{"formula": "rhombohedral LaGaO₃", "sg": "R3̄c", "case": "substitutional Nd impurity at the La site (Nd_La), 25% Nd-doped", "xc": "r2SCAN", "total magnetic moment per cell [μB]": 3, "largest local spin magnetic moment μ_spin [μB]": 2.914}
{"formula": "Nb₂Mn₃Ir", "sg": "P6₃/mmc", "case": "neutral Mn-on-Nb antisite defect (Mn_Nb), 36-atom supercell", "xc": "PBEsol", "remark": "doubtful: the moment doesn't fit the electron count, so bands are partly filled on this k-mesh", "total magnetic moment per cell [μB]": 1.798, "largest local spin magnetic moment μ_spin [μB]": 2.797}
{"formula": "quartz (SiO₂)", "sg": "P3₂21", "case": "substitutional Cd impurity at the Si site (Cd_Si), substitution level 1/18", "xc": "PBEsol+SOC", "total magnetic moment per cell [μB]": 1.999, "largest local spin magnetic moment μ_spin [μB]": 0.353, "max. abs. orbital moment on a single atom [μB]": 0.023}
{"formula": "ordered AlP₀.₈Sb₀.₂", "sg": "I4̄", "case": "neutral Al-on-Sb antisite defect (Al_Sb), 40-atom supercell", "xc": "PBEsol", "total magnetic moment per cell [μB]": 2, "largest local spin magnetic moment μ_spin [μB]": 0.348}
{"formula": "La2S2Po", "sg": "P-3m1", "case": "Bi substituting for Po, 1 in 6", "xc": "PBEsol", "remark": "doubtful: the moment doesn't fit the electron count, so bands are partly filled on this k-mesh", "total magnetic moment per cell [μB]": 0.544, "largest local spin magnetic moment μ_spin [μB]": 0.139}
{"formula": "Mg₂Cd₃S₂Se₃", "sg": "Cm", "case": "substitutional Cu impurity at the Mg site (Cu_Mg) (next to 1 S and 3 Se), substitution level 1/6", "xc": "LDA", "remark": "doubtful", "total magnetic moment per cell [μB]": 0.311, "largest local spin magnetic moment μ_spin [μB]": 0.097}
{"formula": "Zn₂Sn₂NAs₃", "sg": "C2", "case": "substitutional Si impurity at the As site (Si_As) (site 1 of 2), substitution level 1/12", "xc": "LDA", "remark": "doubtful: the moment doesn't fit the electron count, so bands are partly filled on this k-mesh", "total magnetic moment per cell [μB]": 0.874, "largest local spin magnetic moment μ_spin [μB]": 0.340}
{"formula": "In₃Al₂P₃Sb₂", "sg": "Cm", "case": "neutral P vacancy (V_P) (next to 1 Al and 3 In), 30-atom supercell", "xc": "r2SCAN", "remark": "doubtful: the moment doesn't fit the electron count, so bands are partly filled on this k-mesh", "total magnetic moment per cell [μB]": 0.625, "largest local spin magnetic moment μ_spin [μB]": 0.077}
{"formula": "InNbO₄", "sg": "P2/c", "case": "substitutional Er impurity at the Nb site (Er_Nb), substitution level 1/4", "xc": "OFR2", "total magnetic moment per cell [μB]": 5, "largest local spin magnetic moment μ_spin [μB]": 3.109}
{"formula": "Al₅PAs₂Sb₂", "sg": "R3m", "case": "neutral Al vacancy (V_Al) (site 4 of 5), 70-atom supercell", "xc": "LDA", "remark": "doubtful", "total magnetic moment per cell [μB]": 1}
{"formula": "Cs₂K₂HgAs₂", "sg": "R3̄m", "case": "neutral Hg-on-As antisite defect (Hg_As), 28-atom supercell", "xc": "DD-r²SCANH", "total magnetic moment per cell [μB]": 1, "largest local spin magnetic moment μ_spin [μB]": 0.065}
{"formula": "Sn₄PtS₂Se₈", "sg": "P3m1", "case": "neutral Se vacancy (V_Se) (site 7 of 8), 45-atom supercell", "xc": "vdW-DF2", "total magnetic moment per cell [μB]": 0.000, "largest local spin magnetic moment μ_spin [μB]": 0.001}